First-principles data

CaZrIr4 (F-43m), 1 + 1 superlattice | PET-OMAD-S (machine-learned potential) | bulk modulus 225 GPa